Computed values

Calculations on HoPaSi2O8 in I-4m2 with r²SCAN yield a hole effective mass mh* in the (001) plane of 2.3 m₀ and a c-axis hole effective mass of 4.1 m₀. With r²SCAN, we obtain for Pd7ZnP2 in I4/mmm a ρλ along the worst axis of 16.2 ×10⁻¹⁶ Ω m². With r²SCAN, we obtain for SrMgPt2Zn2 in P-3m1 a NN Pt–Zn separation of 2.53 angstrom, a NN Mg–Zn separation of 2.84 angstrom and a NN Sr–Pt separation of 3.36 angstrom. With r²SCAN, we obtain for Pd15Bi4Sb in P4/mmm an enthalpy of formation of -0.24 eV/atom. Calculations on Y2Mn2B2C in C2/m with r²SCAN yield a logarithmic volume derivative of the magnetic moment of 1.95 and a modulus of hydrostatic compression of 125 GPa. With HSE, we obtain for MnSnO(PO4) in P-1 a calculated E_gap of 2.33 eV. With r2SCAN+rVV10, we obtain for C2H5N4O3PZn in C2/c an energy above the convex hull of 122 meV atom⁻¹, an atomization energy per atom of 4.51 eV/atom and a theoretical density of 2.26 g/cc. Calculations on RhIrIn2 in Pmmm with r²SCAN yield an absorption cross section per unit volume of a small sphere in water from 400 to 700 nm of 19 μm²/μm³ and an absorption cross section per unit volume of a small sphere in water from 700 to 1350 nm of 6.5 μm²/μm³.